Calculated properties

ZrCrN2 [P4/mmm] | DFT (PBEsol) | lowest optical-branch frequency at the BZ center (negative for an imaginary mode) 158.4 cm^-1
Sr₂ZrTiO₆ [I4/m] | DFT (PBE) | volume per atom 13 Å³ per atom